Computed values

HSE06 gives neutral calcium on the indium site (10-fold site) in CaCu4In8 (space group C2/m) (26-atom cell) an electronic density of states near the Fermi level (within about 0.4 eV) of 0.271 states/eV per atom.
LDA gives Mo3CrC4 (space group Imm2) a calculated band gap of 0.0 eV.
PBEsol predicts that TaNbCo5Ni (space group P4/mmm) has an electronic density of states near the Fermi level (within about 0.4 eV) of 0.954 states/eV per atom.
LDA+U gives neutral manganese on the arsenic site (site 2 of 2) in MnHfAs2O8 (space group I-4m2) (36-atom cell) (remark: not the ground state) a total magnetic moment per cell of 17 Bohr magnetons and a largest single-site spin moment (m_max) of 4.635 Bohr magnetons.
PET-OMat-S (machine-learned potential) predicts that the CsZnInP2 (110) surface (space group C2/m) (11.9 Å film) has a surface energy per unit area of 0.4 J/m².
LDA gives SrCu (space group C2/m) a calculated band gap of 0.0 eV.
r²SCAN+D3(BJ)-ATM gives neutral oxygen at an interstitial site in CaPtZnAl2 (space group I4mm) (25-atom cell, from the pure elements) a defect formation energy of -3.6 eV.
r2SCAN gives the (010) surface of Sn3GeSi2 (space group Cm) (8.5 Å film, hydrogen-capped) an ionization potential (IP) of 4.7 eV.
PBEsol gives Fe2Pd4Se3S (space group Cm) a ρ of 8.971 g/cm^3, an average nearest-neighbor distance ⟨d_NN⟩ of 2.307 Å, an a-axis length of 11.80 Å, a cell length b of 4.994 Å, a c of 5.799 Å and a β (conventional cell) of 119.1 °.
evGW@r²SCAN predicts that NaLiWO4 (space group R3) (remark: doubtful: the k-mesh, or the interpolation on it, may be too coarse) has a calculated band gap of 7.9 eV.
AM05 predicts that the Mo2VO6 (001) surface (space group P42/mnm) (8.3 Å film) (remark: doubtful: the cell's symmetry or starting geometry may have kept it from a lower structure) has a vacuum work function of 4.4 eV.
LDA predicts that MgCd4HgS6 (space group Cm) has a calculated max. energy gap near E_F of 0.875 eV and a calculated HOMO-LUMO energy gap ΔE_HL of 0.875 eV.
r²SCAN+rVV10 gives Cr12SnSi3 (space group Fm-3) a ΔH_f of 0.0 eV atom⁻¹.
HSE06 gives Ge substituting for Ga (site 2 of 2) in Ga3Al2B3P8 (space group P222) (1 in 6) (remark: doubtful: it includes the strain energy of another functional's geometry) an energy of substitution of 1.8 eV.
MEAM (force field) predicts that the Fe2Co3 (10-11) surface (space group R-3m) (4.2 Å film) (remark: not the ground state) has a surface energy per unit area of 2.2 J/m².
r2SCAN predicts that neutral chromium on the tungsten site (site 2 of 3) in W3CrCN3 (space group P3m1) (32-atom cell) has an electronic density of states near the Fermi level (within about 0.4 eV) of 0.533 states/eV per atom.